{"formula": "CaZnSeTe", "sg": "R3m", "xc": "PBE", "hole mass (harmonic mean over directions) [m_e]": 0.419}